Calculated properties

Fm-3m HfN(100) on Fm-3m GeTe(100) by r2SCAN+rVV10 => shortest distance across 2.93 Å, interface dipole -2.03 eV
TaO2(100)/AlF3(0001) Schottky contact, coincidence cell 3 by r2SCAN+rVV10 with HSE06 band edges (remark: this method failed a lab check: a barrier's change between two metals on one substrate) => electron barrier 3.78 eV, hole barrier 6.97 eV
CaSe(100) deposited on PbZrO3(001) by r2SCAN+rVV10 => work of separation 1.44 J/m², shortest distance across 2.50 Å, interface dipole 0.911 eV
BaBiO3(111) deposited on As2Se3(010) by r2SCAN+rVV10 => work of separation 0.599 J/m², shortest distance across 1.73 Å, interface dipole -0.613 eV
P63/mcm Ti5Si3(10-10) on Fd-3m Gd2Ti2O7(110) by r2SCAN+rVV10 with HSE06 band edges (remark: this method failed a lab check: a barrier's change between two metals on one substrate; 4f levels left out) => electron barrier 0.374 eV, hole barrier 4.12 eV
Xe(111) deposited on BaSiN2(010) by r2SCAN+rVV10 => work of separation 0.219 J/m², shortest distance across 3.79 Å, interface dipole 0.0422 eV
film of SrMnO3(111) on rhombohedral Al2O3(01-12) by r2SCAN+rVV10 with HSE06 band edges => valence offset (film less substrate) 1.28 eV, conduction offset (film less substrate) -4.96 eV
BiNbO4(010) deposited on Ta3N5(001), coincidence cell 2 by r2SCAN+rVV10 => work of separation 1.48 J/m², shortest distance across 1.97 Å, interface dipole -0.924 eV
bilayer with CF on top of MoTe2 by HSE06 with r2SCAN's spin-orbit shift => calculated lower sheet's gap 1.37 eV, calculated upper sheet's gap 4.91 eV
Ca on amorphous ZrO2 by r2SCAN (remark: a learned potential made the glass; this method failed a lab check: effective work function on HfO₂) => effective work function 3.55 eV
a-ZrO2 covered by TiW by r2SCAN (remark: a learned potential made the glass) => work function of the parted electrode 3.69 eV, unrelaxed work of separation 4.07 J/m²
CuZn(110) on Ti2N(111) (anti-rutile structure) by r2SCAN+rVV10 => work of separation 2.46 J/m², work of adhesion (at most twice the metal's surface energy) 2.46 J/m², contact angle 58.2 degrees, spacing 2.23 Å
P212121 BaSiO3(001) on P63/mmc MoSe2(0001) by r2SCAN+rVV10 with HSE06 band edges => valence offset (film less substrate) -1.39 eV, conduction offset (film less substrate) 3.67 eV
film of PbZrO3(100) on CuInSe2(110) by r2SCAN+rVV10 with HSE06 band edges => valence offset (film less substrate) -0.819 eV, conduction offset (film less substrate) 1.97 eV
Cu(001)/La2SiO5(100) by r2SCAN+rVV10 with HSE06 band edges => electron barrier 2.43 eV
YN(100) deposited on CdO(100) by r2SCAN+rVV10 => work of separation 2.49 J/m², shortest distance across 2.34 Å, interface dipole -0.719 eV
BaTiF6(11-20) deposited on SrIn2P2(0001) by r2SCAN+rVV10 => work of separation 0.402 J/m², shortest distance across 2.20 Å, interface dipole 0.522 eV
film of TiPtGe(100) on ZnGa2Te4(001), coincidence cell 2 by r2SCAN+rVV10 with HSE06 band edges => valence offset (film less substrate) 0.571 eV, conduction offset (film less substrate) 0.537 eV
film of Xe(110) on YNiSb(110) by r2SCAN+rVV10 with HSE06 band edges => valence offset (film less substrate) -5.11 eV, conduction offset (film less substrate) 1.46 eV
GaSb/In0.5Ga0.5Sb on GaSb(001) by HSE06 with spin–orbit coupling => electron barrier from the first layer into the second -0.104 eV, hole barrier from the first layer into the second -0.157 eV, calculated first layer's gap 0.589 eV, calculated second layer's gap 0.328 eV
β″-Al3Mg by r2SCAN => formation energy 0.01 eV/atom
Zn3Ni2Ti3 in P4/mmm, No. 123 by r2SCAN => volume 14.1 Å³/atom
Ti(10-10) deposited on YH2(111) by r2SCAN+rVV10 => work of separation 2.25 J/m², shortest distance across 1.90 Å, contact potential 0.966 eV
Im-3m Ta(100) on Pm-3m YbHg(100) by r2SCAN+rVV10 => work of separation 2.60 J/m², shortest distance across 2.82 Å, contact potential -0.113 eV
LiSi2N3 in Cmc2_1, No. 36 by r2SCAN+rVV10 => formation energy -1.37 eV/atom
Bi(0001)/tungsten carbide-type TaN(10−10) by r2SCAN+rVV10 => work of separation 0.560 J/m², work of adhesion (at most twice the metal's surface energy) 0.555 J/m², contact angle 38.2 degrees, spacing 2.88 Å
amorphous Ba0.5Nb0.5O1.27N0.32 on 4H-SiC by r2SCAN with hybrid band edges (remark: a learned potential made the glass; this method failed a lab check: barrier for electrons) => electron barrier 0.152 eV
TaYN2(011) surface in Pnma, No. 62 by r2SCAN => work function 2.42 eV
bilayer with PtSSe on top of HfSSe by HSE06 with r2SCAN's spin-orbit shift => calculated lower sheet's gap 1.41 eV, calculated upper sheet's gap 2.11 eV
Pd5B2(100) deposited on SiC(110) [F-43m] by r2SCAN+rVV10 (remark: this method failed a lab check: work of separation) => work of separation 2.77 J/m²
AgIn(SeO4)2 in C2/m by r2SCAN => density 4.82 g/cm³, energy above competing phases 1 meV/atom, cohesive energy 3.64 eV/atom
Ga4Sc3(112) surface in Immm, No. 71 by r2SCAN => work function 3.94 eV